Calculated properties

Calculations on GeMo3C3Sn (space group P3m1) (at 5 GPa) with DFT-PBE yield a lattice constant a of 3.462 Å, a length of lattice vector c of 11.68 Å, a volumetric mass density of 7.059 g/cm3, an average nearest-neighbour interatomic distance of 2.082 Å, a shortest C–neighbor distance in the first coordination shell of 1.953 Å and a first-shell C bond distance (max.) of 2.203 Å. With DFT-PBEsol, we obtain for Fe3Co2Pt (space group P-3m1) a lattice constant a of 4.044 Å, a length of lattice vector c of 5.036 Å, a volumetric mass density of 11.19 g/cm3, an average nearest-neighbour interatomic distance of 2.435 Å, a shortest Co–neighbor distance in the first coordination shell of 2.396 Å and a first-shell Co bond distance (max.) of 2.978 Å. Calculations on Ni3Ga9Si (space group P63/mmc, No. 194) with DFT-PBE yield a lattice constant a of 7.626 Å and a length of lattice vector c of 7.864 Å. Calculations on Na2FeGaF7 (space group Imma, No. 74) with PBE+U yield a lattice constant a of 7.281 Å, a cell length b of 10.60 Å and a length of lattice vector c of 7.651 Å. Calculations on theta-Ni2Si (space group P63/mmc) with DFT-PBEsol yield a lattice constant a of 3.870 Å, a length of lattice vector c of 4.914 Å, a volumetric mass density of 7.579 g/cm3 and an average nearest-neighbour interatomic distance of 2.309 Å. In the lab, it shows a = 3.805, c = 4.89 Å (θ (Ni2In type)) and a density of 7.88 g/cm³ (θ, hexagonal, X-ray). Calculations on HfCo6Ge4Si2 (space group P-6m2, No. 187) with DFT-r2SCAN yield a lattice constant a of 4.960 Å, a length of lattice vector c of 7.582 Å, a volumetric mass density of 9.033 g/cm3 and an average nearest-neighbour interatomic distance of 2.390 Å. With DFT-PBEsol, we obtain for Y2AgO4 (space group I4/mmm) (at 16 GPa) a lattice constant a of 3.912 Å, a length of lattice vector c of 10.85 Å, a volumetric mass density of 6.994 g/cm3, an average nearest-neighbour interatomic distance of 2.107 Å, a shortest Y–neighbor distance in the first coordination shell of 2.221 Å and a first-shell Y bond distance (max.) of 2.221 Å. With DFT (LDA), we obtain for Ge5Si3 (space group R3m) a lattice constant a of 3.917 Å, a length of lattice vector c of 76.68 Å, a volumetric mass density of 4.375 g/cm3, an average nearest-neighbour interatomic distance of 2.386 Å, a shortest Si–neighbor distance in the first coordination shell of 2.349 Å and a first-shell Si bond distance (max.) of 2.392 Å. With DFT-PBE, we obtain for ordered PtGe0.25Si0.75 (space group Pm, No. 6) a lattice constant a of 5.716 Å, a cell length b of 3.647 Å, a length of lattice vector c of 6.064 Å, a volumetric mass density of 12.31 g/cm3, an average nearest-neighbour interatomic distance of 2.452 Å and a lattice angle β of the conventional cell of 90.16 deg. With PBE+U, we obtain for PbCr3O4F6 (space group Fm-3m, No. 225) a lattice constant a of 10.51 Å. Calculations on Fe3CoNi2 (space group C2/m, No. 12) with DFT-PBE yield a lattice constant a of 7.842 Å, a cell length b of 3.612 Å, a length of lattice vector c of 5.004 Å, a volumetric mass density of 8.415 g/cm3, an average nearest-neighbour interatomic distance of 2.495 Å and a lattice angle β of the conventional cell of 106.8 deg. With DFT-PBE, we obtain for IrPt3GeSi3 (space group Pm) a lattice constant a of 5.612 Å, a cell length b of 3.633 Å, a length of lattice vector c of 6.065 Å, a volumetric mass density of 12.55 g/cm3, an average nearest-neighbour interatomic distance of 2.433 Å and a lattice angle β of the conventional cell of 90.42 deg.